Simulation summary

Sc2HfIr2 [P-3m1], (11-20) surface, 8.9 Å film by optB88-vdW → electronic DOS in a window of about ±0.2 eV centered on the Fermi energy 0.845 states/eV per atom
Sc3BiTe2 [I4/mmm], (110) surface, 11.7 Å film by r2SCAN → mean nearest-neighbour distance 2.900 Å, geometric slab thickness excluding atomic radii 9.642 Å, minimum interatomic distance 2.832 Å
SrMg$_{5}$ [P4/mmm, No. 123], neutral vacant Sr site (Va$_\text{Sr}$), supercell of 54 atoms by BLYP → electronic DOS in a window of about ±0.4 eV centered on the Fermi energy 0.506 states/eV per atom
Cu2HgSnTe4 [I-42m], Bi replacing Sn, site fraction 1/4 by HSE06 (remark: doubtful: it includes the strain energy of another functional's geometry) → energy of substitution 0.9 eV
Pd$_{6}$AlIn [Fm-3m, No. 225] by PBEsol → Poisson's ratio ν$_{H}$ in the Hill approximation 0.366, polycrystalline longitudinal sound velocity 4.838 km s⁻¹, v$_{t}$ (polycrystal) 2.226 km s⁻¹, elastic-constant Debye temperature T$_{D}$ 302.9 K
NaLi$_{2}$Lu$_{3}$Rh$_{3}$Sb$_{3}$ [Imm2, No. 44] by PBEsol (remark: doubtful) → directional harmonic mean hole mass ⟨1/m$_{h}$*⟩⁻¹ 0.251 mₑ
In$_{4}$NPAs$_{2}$ [P-42m, No. 111] by r2SCAN+SOC → electronic DOS in a window of about ±0.4 eV centered on the Fermi energy 0.134 states/eV per atom
rhombohedral Po(0001), 12.6 Å thick film by PBEsol → theoretical band-gap energy 0.0 eV; vs observed: bulk Po (β, simple rhombohedral, R-3m): band gap = 0 eV (metallic, no gap)